Q: What does BEEF-vdW give for Sr3Ca3Ag4Zn2 (space group C2/m) (remark: doubtful: it includes the strain energy of another functional's geometry)?
A: The mixing enthalpy with respect to Cmmm Ca3Ag2Zn and Cmmm Sr3Ag2Zn is 14.14 meV atom⁻¹.